Calculated properties

CaScMg₇Sn [Cmcm], interstitial H atom; DFT (r2SCAN); binding energy of one added H atom: 0.53 eV; volume that one added H atom takes up: -0.3 Å³; change of the cell's net moment with one H atom added: 0.00 μB
PbSiTeO₆ [P312]; DFT (r2SCAN) (remark: no self-trapped carrier was found); hole self-trapping energy: 0.00 eV
MoSi2-type FeAl₂, neutral Fe-site vacancy, Fe-rich; DFT (r2SCAN); formation energy: 1.7 eV
HfTa₂Co₉ [R3̄m]; DFT (r2SCAN); largest atomic moment: 1.55 μB; magnetisation: 0.53 T; size of the spin polarisation at Fermi level: 87 %; lead of parallel spins over the best other order: 17 meV per magnetic atom
NaLi₂As [Fm3̄m]; r2SCAN+rVV10; volume: 16 Å³ per atom
Ti₂TaW₂C₅ [P6₃/mmc]; DFT (r2SCAN); bulk modulus: 330 GPa
Ba12Ru3O17 [Immm], (001) surface, slab: large; RPBE; adsorption energy of H by RPBE: -0.17 eV; adsorption energy of CO by RPBE: -0.81 eV; adsorption energy of H less that of CO by RPBE: 0.63 eV
hafnium molybdate (HfMo₂O₈) [P4/nnc]; DFT (r2SCAN); formation energy: -2.5 eV per atom
TiGeSe [P4/nmm]; r2SCAN+rVV10; bulk modulus: 117 GPa
SrCu₁₁Cd₆AlGe₅Te₂₄ [P1]; DFT (r2SCAN); volume: 30 Å³ per atom
RuSbAs [Pmn21]; DFT (r2SCAN); bulk modulus: 142 GPa
TaMo₄ReS₁₂ [P6̄], interstitial H atom; the study of a defect (r2SCAN+rVV10, against HSE06's band edges); defect's formation energy in mid-gap, under the growth that favours it: 1.71 eV